When tetragonal WRu2P in No. 123 is calculated with DFT-r2SCAN, the spectral position of the reflectivity minimum is 410 nm and the reflectivity at the dip wavelength is 54 %.
We ran DFT-r2SCAN on orthorhombic Sc7Ir2Te2 in No. 44 and found that its spectral position of the reflectivity minimum is 490 nm and its reflectivity at the dip wavelength is 35 %.
We ran DFT-r2SCAN on Ba2PtAg in Amm2 and found that its spectral position of the reflectivity minimum is 530 nm and its reflectivity at the dip wavelength is 38 %.
When hexagonal Ba2ZnGe3 in No. 194 is calculated with DFT-r2SCAN, the spectral position of the reflectivity minimum is 540 nm and the reflectivity at the dip wavelength is 42 %.
We ran DFT-r2SCAN on rhombohedral Y3Ag4SnS8 in No. 166 and found that its spectral position of the reflectivity minimum is 550 nm and its reflectivity at the dip wavelength is 22 %.
We ran DFT-r2SCAN on orthorhombic Ca6In5 in No. 71 and found that its spectral position of the reflectivity minimum is 550 nm and its reflectivity at the dip wavelength is 48 %.
When cubic CaY6S8 in No. 225 is calculated with DFT-r2SCAN, the spectral position of the reflectivity minimum is 500 nm and the reflectivity at the dip wavelength is 3 %.
When tetragonal Rb4TlBr6 in No. 128 is calculated with r2SCAN+rVV10, the spectral position of the reflectivity minimum is 500 nm and the reflectivity at the dip wavelength is 6 %.
When HfPt6In in P4/mmm is calculated with DFT-r2SCAN, the spectral position of the reflectivity minimum is 530 nm and the reflectivity at the dip wavelength is 56 %.
We ran DFT-r2SCAN on orthorhombic CaPtIn in No. 62 and found that its spectral position of the reflectivity minimum is 560 nm and its reflectivity at the dip wavelength is 46 %.
When monoclinic SrY5Te6 in No. 12 is calculated with r2SCAN+rVV10, the spectral position of the reflectivity minimum is 500 nm and the reflectivity at the dip wavelength is 9 %.
When Y3Se2S2 in C2/m is calculated with r2SCAN+rVV10, the spectral position of the reflectivity minimum is 730 nm and the reflectivity at the dip wavelength is 5 %.
When cubic TiCoNiIn in No. 216 is calculated with DFT-r2SCAN, the spectral position of the reflectivity minimum is 550 nm and the reflectivity at the dip wavelength is 39 %.
When tetragonal Sc5Ru4Zn in No. 123 is calculated with DFT-r2SCAN, the spectral position of the reflectivity minimum is 660 nm and the reflectivity at the dip wavelength is 39 %.
When orthorhombic Sr3Pt2P3 in No. 63 is calculated with DFT-r2SCAN, the spectral position of the reflectivity minimum is 640 nm and the reflectivity at the dip wavelength is 33 %.
We ran DFT-r2SCAN on tetragonal NbMo2 in No. 139 and found that its spectral position of the reflectivity minimum is 560 nm and its reflectivity at the dip wavelength is 56 %.
When orthorhombic Sc5PdPt2 in No. 55 is calculated with DFT-r2SCAN, the spectral position of the reflectivity minimum is 440 nm and the reflectivity at the dip wavelength is 35 %.
We ran r2SCAN+rVV10 on orthorhombic SrSn2Te4 in No. 63 and found that its spectral position of the reflectivity minimum is 540 nm and its reflectivity at the dip wavelength is 45 %.
When monoclinic RhZn4Ga in No. 15 is calculated with DFT-r2SCAN, the spectral position of the reflectivity minimum is 440 nm and the reflectivity at the dip wavelength is 53 %.
When TiVB2 in Amm2 is calculated with DFT-r2SCAN, the spectral position of the reflectivity minimum is 530 nm and the reflectivity at the dip wavelength is 46 %.
When Sn3P2Se6 in P-3 is calculated with r2SCAN+rVV10, the spectral position of the reflectivity minimum is 660 nm and the reflectivity at the dip wavelength is 38 %.
When HfZr2InC in P4/mmm is calculated with DFT-r2SCAN, the spectral position of the reflectivity minimum is 720 nm and the reflectivity at the dip wavelength is 43 %.
When niobium germanium carbide MAX phase is calculated with DFT-r2SCAN, the spectral position of the reflectivity minimum is 570 nm and the reflectivity at the dip wavelength is 48 %.
When cubic LaCuSn in No. 216 is calculated with DFT-r2SCAN, the spectral position of the reflectivity minimum is 420 nm and the reflectivity at the dip wavelength is 40 %.
When trigonal divanadium carbide in No. 164 is calculated with DFT-r2SCAN, the spectral position of the reflectivity minimum is 670 nm and the reflectivity at the dip wavelength is 54 %.
When Ca2Mg3Zn3Ge3 in P-62m is calculated with DFT-r2SCAN, the spectral position of the reflectivity minimum is 390 nm and the reflectivity at the dip wavelength is 52 %.
We ran DFT-r2SCAN on La2Rh4AgSb3 in P-4m2 and found that its spectral position of the reflectivity minimum is 630 nm and its reflectivity at the dip wavelength is 45 %.
When cubic MnCoRhZn in No. 216 is calculated with DFT-r2SCAN, the spectral position of the reflectivity minimum is 480 nm and the reflectivity at the dip wavelength is 52 %.
We ran r2SCAN+rVV10 on tetragonal Ca2AgSb in No. 123 and found that its spectral position of the reflectivity minimum is 530 nm and its reflectivity at the dip wavelength is 39 %.
We ran DFT-r2SCAN on tetragonal ordered HfPdAgIn0.5Al0.5 in No. 115 and found that its spectral position of the reflectivity minimum is 500 nm and its reflectivity at the dip wavelength is 36 %.
We ran DFT-r2SCAN on orthorhombic Y2ScRhGa3Ge2 in No. 38 and found that its spectral position of the reflectivity minimum is 390 nm and its reflectivity at the dip wavelength is 49 %.
When orthorhombic Sc6Pd5Sb in No. 65 is calculated with DFT-r2SCAN, the spectral position of the reflectivity minimum is 450 nm and the reflectivity at the dip wavelength is 28 %.